Calculations on MnAl2TiO6 in No. 146 with r²SCAN+U yield an electron effective mass m* of 9.70 m_0.
With r²SCAN+rVV10, we obtain for CaTeSe2 in No. 123 a free-carrier plasma frequency of 7.79 eV, a v_F,rms of 15.1 ×10⁵ m/s, a resistivity–mean free path product (ρλ) of 12.3 ×10⁻¹⁶ Ω m², a minimum plasma energy ħω_p of 7.60 eV, a maximum plasma frequency of 7.88 eV and a product of resistivity and electron mean free path along the most favourable axis of 12.3 ×10⁻¹⁶ Ω m².
With r²SCAN, we obtain for KRhUS3 in No. 63 a mean Bader charge on potassium atoms of 0.83 e, a mean Bader charge on rhodium atoms of 0.03 e, a mean Bader charge on uranium atoms of 1.98 e and a mean Bader charge on sulfur atoms of -0.95 e.
With r²SCAN+U, we obtain for K4CdPu3O12 in No. 229 a saturation magnetisation μ_0M_s of 0.23 T.
With r²SCAN+rVV10, we obtain for C24H22Cl2N4O6 in P-1 a distance between the nearest hydrogen and nitrogen atoms of 1.04 Å, a distance between the nearest carbon and hydrogen atoms of 1.08 Å, a distance between the nearest carbon and oxygen atoms of 1.25 Å, a distance between the nearest carbon and nitrogen atoms of 1.31 Å, a shortest C–C distance of 1.38 Å and a distance between the nearest carbon and chlorine atoms of 1.74 Å.
Calculations on Ca2AgAu3Al4 in No. 115 with r²SCAN yield an interband imaginary permittivity ε″ at 0.5 eV of 105, an interband imaginary permittivity ε″ at 0.75 eV of 70, an interband imaginary permittivity ε″ at 1 eV of 36, an interband imaginary permittivity ε″ at 1.25 eV of 21, an interband imaginary permittivity ε″ at 1.5 eV of 17 and an interband imaginary permittivity ε″ at 2 eV of 11.
With r²SCAN+U, we obtain for Ag2CuNiF6 in No. 14 an electron effective mass m* of 11.00 m_0.
With HSE, we obtain for RbK3(SeO3)2 in No. 147 a computed lowest direct bandgap of 5.89 eV and a computed band gap with SOC of 5.66 eV.
Calculations on ScCoP in No. 62 with r²SCAN yield a distance between the nearest cobalt and phosphorus atoms of 2.29 Å and a distance between the nearest scandium and phosphorus atoms of 2.67 Å.
With r²SCAN, we obtain for Zr2CuGe4 in No. 63 a density of electronic states at ε_F of 0.27 per eV per atom.
Calculations on HfTaNi6 in No. 187 with r²SCAN yield a C11 of 373 GPa, a C12 of 155 GPa, a C13 of 138 GPa, a C33 of 398 GPa and a C44 of 68.6 GPa.
Calculations on K2WO2(P2O7) in C2/c with r²SCAN yield a hull distance of 0.0 meV per atom, a crystal binding energy relative to isolated atoms of 5.43 eV atom⁻¹, a volumetric mass density of 3.65 g/cm³ and a formation energy with SOC of -2.429 eV atom⁻¹.